LaIr2Ga2 (I4/mmm); MACE-MPA-0 (machine-learned potential); bulk modulus K: 106 GPa
NiCu4Sn (F-43m); PET-OMat-S (machine-learned potential); bulk modulus K: 126 GPa
NbRuFe4 (F-43m); DFT (PBEsol); bulk modulus K: 230 GPa
Hf3Mn2In (Cmmm); MACE-MPA-0 (machine-learned potential); bulk modulus K: 98 GPa
La2Zn3 (P-3m1); DFT (PBEsol) (remark: doubtful: two programs disagree under PBEsol); bulk modulus K: 42 GPa
SrLi2S2 (P-3m1); vdW-DF3-opt2; bulk modulus K: 46 GPa
LiBa2TiO6 (Fm-3m); DFT (PBEsol); bulk modulus K: 88 GPa
HgGePAs (I212121); PET-OMAD-S (machine-learned potential); bulk modulus K: 66 GPa